r2SCAN+rVV10 gives a free-standing (011) film of 8 cation layers cut from monoclinic (P21/c) ZrO2 (with 5 H2O taken up on each face per 38 Å² cell) (remark: not checked against measurements) a diagonal component of the surface stress tensor along the 5.13 Å cell edge (tension positive) of -1.46 N/m, a transverse surface stress (90° to the 5.13 Å cell axis, tensile > 0) of -0.07 N/m and a magnitude of the shear component of the surface stress along the 5.13 Å axis of 0.98 N/m.